Calculated properties

Crystal  Case  Theory  Remark  log10 k_ads→TS (k in s⁻¹) at 400 °C
m-ZrO2(-111) surface hydroxylated with 4.5 bridge-bonded OH per nm²  reaction O-Zr(NMe2)3* + H2O → O-Zr(NMe2)2(OH)* + HNMe2 (co-reactant's ligand exchange; following O-H* + Zr(NMe2)4 → O-Zr(NMe2)3* + HNMe2; the grafted Zr is bonded to two O of the surface), 1.33 nm² slab cell  transition-state theory on rev-vdW-DF2//r2SCAN+rVV10  r2SCAN+rVV10 missed its lab check on barriers; a higher saddle may lie on the way; the barrier may be largely the molecule's release from another site  4.4